crystal & space group & system & functional & remark & result \\
\hline
TiMo (010) surface & Pmmn & 11.0 Å film & HSE06 & - & electronic density of states near the Fermi level (within about 0.2 eV) 0.821 states/eV per atom \\
FrLuSe2 & R-3m & (11-20) surface, 10.3 Å film & r2SCAN & - & VBM depth below vacuum 4.06 eV \\
CaCu4Al7Pb & P1 & far pair & HSE06 & doubtful: it includes the strain energy of another functional's geometry & pair interaction energy (negative = attractive) 0.104 eV \\
LaPbO2Cl (001) surface & P21/m & 15.8 Å film & WC & - & calculated VBM–CBM gap 3.05 eV \\